Calculated properties

With rev-vdW-DF2, we obtain for a single nitrogen atom substituted into the rhodium lattice 1.2 Å beneath the (110) face (structural relaxation displaces nitrogen from the site) (remark: this method missed its lab check on pure metals; metastable, as a structure with a displaced host atom lies lower) a substitution energy of N for Rh (N referenced to gas-phase NH3 minus 3/2 H2, Rh to solid Rh) of 1.74 eV and an energy of the impurity at this site relative to the same kind of site 5.2 Å deep (negative means more stable here) of -1.66 eV. Calculations on Si-terminated CoSi2(111) with one Co atom replaced by Si at a depth of 3.8 Å with r2SCAN+rVV10 on rescaled rev-vdW-DF2 geometries (remark: the same calculation in rev-vdW-DF2 missed its lab check on pure metals; the thin clean slab is slightly more stable with its upper planes slid) yield an energy to replace one cobalt atom with silicon, using solid silicon and ferromagnetic solid cobalt as reservoirs of 1.70 eV. With RPBE on rescaled rev-vdW-DF2 geometries, we obtain for N in place of one Si atom in the top plane of the Si/Ti-terminated C54-TiSi2(131) surface (axis convention a < b < c, N relaxes away from the substitutional site) (remark: the same calculation in rev-vdW-DF2 missed its lab check on pure metals; metastable, as a structure with a displaced host atom lies lower) a substitution energy of N for Si (N referenced to gas-phase NH3 minus 3/2 H2, Si to solid Si) of 1.00 eV and an energy of the impurity at this site relative to the same kind of site 4.6 Å deep (negative means more stable here) of -1.98 eV. Calculations on a single As_Si defect 2.5 Å beneath the Si-terminated t-MoSi2(112) surface with r2SCAN+rVV10 on rescaled rev-vdW-DF2 geometries (remark: the same calculation in rev-vdW-DF2 missed its lab check on pure metals) yield a substitution energy of As for Si (As referenced to gas-phase AsH3 minus 3/2 H2, Si to solid Si) of 0.18 eV and an energy of the impurity at this site relative to the same kind of site 4.4 Å deep (negative means more stable here) of 0.14 eV. Calculations on Al-terminated γ-TiAl(110) with one Al atom replaced by Si at a depth of 5.5 Å (4-atom cell indexing) with rev-vdW-DF2 (remark: this method missed its lab check on pure metals) yield a substitution energy of Si for Al relative to bulk Si and bulk Al of -0.38 eV. Calculations on Sn in place of one Si atom 1.9 Å below the Si-terminated NbSi2(10-12) surface with r2SCAN+rVV10 on rescaled rev-vdW-DF2 geometries (remark: the same calculation in rev-vdW-DF2 missed its lab check on pure metals) yield a substitution energy E_sub (Sn from solid α-Sn, Si to solid Si) of 1.62 eV and an energy of the impurity at this site relative to the same kind of site 4.1 Å deep (negative means more stable here) of 0.12 eV. With BEEF-vdW on rescaled rev-vdW-DF2 geometries, we obtain for substitutional B at the Cu site 3.5 Å below the Al-terminated θ-CuAl$_2$(001) surface (remark: the same calculation in rev-vdW-DF2 missed its lab check on pure metals) a substitution energy of B for Cu (B referenced to gas-phase BH3 minus 3/2 H2, Cu to solid Cu) of 0.56 eV. With BEEF-vdW on rescaled rev-vdW-DF2 geometries, we obtain for a single molybdenum atom substituted into the ruthenium lattice 2.1 Å beneath the (0001) face (remark: the same calculation in rev-vdW-DF2 missed its lab check on pure metals) a substitution energy of Mo for Ru relative to bulk Mo and bulk Ru of -0.61 eV and an energy of the impurity at this site relative to the same kind of site 4.2 Å deep (negative means more stable here) of -0.39 eV.